crystal, space group, functional, average Hg-site bond length (6 nearest neighbors) [Å]
monoclinic tin mercury sulfide (SnHg5S6), "P2/m, no. 10", r2SCAN, 2.792